Computed values

With HSE06 hybrid DFT, we obtain for Ag₂CaGeS₄ (I222) (uniaxial [100] strain of +1.5%) a maximum distance from Ca to its first-shell neighbors of 2.888 angstrom.